Nb3Te [Pm-3n], Y substituting for Nb, 1 in 24 by HSEsol -> density of states within about 0.4 eV of the Fermi energy 0.379 states/eV per atom